Formula & Space group & experiment & Functional & Result \\
\hline
SrWO4 & #141 & SrWO4 (tetragonal, I41/a): density = 6.372 g/cm³ (X-ray) & r2SCAN meta-GGA & density 5.49 g cm⁻³; signed distance to the hull of all other phases (positive above) 49 meV atom⁻¹; cohesive energy 6.36 eV per atom \\
KCaCdAlS4 & Pc & - & r2SCAN meta-GGA & density 2.88 g cm⁻³; signed distance to the hull of all other phases (positive above) 109 meV atom⁻¹; cohesive energy 3.90 eV per atom \\
CaLa3Al6Th4Si6O10 & #160 & - & r2SCAN meta-GGA & density 5.74 g cm⁻³; signed distance to the hull of all other phases (positive above) 55 meV atom⁻¹; cohesive energy 6.13 eV per atom; DOS at the Fermi level 0.07 per eV per atom \\
GeSi2Sb & #166 & - & r2SCAN+D4 & density 4.17 g cm⁻³; signed distance to the hull of all other phases (positive above) 74 meV atom⁻¹ \\